Simulation summary

r²SCAN+rVV10//rev-vdW-DF2 gives the reaction CH3CH2OH* → CH3CH2O* + H* on Ir(111) precovered with 2.5 Me-amd per nm² (1.61 nm² cell, Me-amd: N,N'-dimethylacetamidinate) (remark: the same calculation in rev-vdW-DF2 missed its lab check on clean surfaces' barriers; any barrier to entering the layer is left out) an apparent activation energy relative to the gas-phase reactant of -0.25 eV.

RPBE//rev-vdW-DF2 predicts that the reaction Rh(acac)(cod)* → Rh(acac)* + cod* on Rh(111) precovered with 7.6 O per nm² (1.57 nm² cell, acac: acetylacetonate, cod: 1,5-cyclooctadiene) (remark: the layer has a lower arrangement that the search missed; the layer rearranges into a higher form than its reference, and a lower one may exist; the search may have missed a lower arrangement of the layer; only an estimate, as no saddle converged) has an apparent activation energy relative to the gas-phase reactant of 2.24 eV.

RPBE//rev-vdW-DF2 predicts that the reaction HCOOH* → COOH* + H* on Ru(0001) precovered with 1.3 chd per nm² (1.59 nm² cell, chd: 1,3-cyclohexadiene) (remark: the search may have missed a lower arrangement of the layer; any barrier to entering the layer is left out) has an apparent activation energy relative to the gas-phase reactant of 0.42 eV.

r²SCAN+rVV10//rev-vdW-DF2 predicts that the reaction MoF5* → MoF4* + F* on Mo(110) precovered with 10.7 O per nm² (1.12 nm² cell) (remark: the same calculation in rev-vdW-DF2 missed its lab check on clean surfaces' barriers; the layer has a lower arrangement that the search missed; the barrier may be too high, as the path starts above the reactants' lowest state; the layer rearranges into a higher form than its reference, and a lower one may exist) has an apparent activation energy relative to the gas-phase reactant of -1.17 eV and a difference in gas-referenced transition-state energy between the covered and clean surfaces (covered − clean) of 3.27 eV.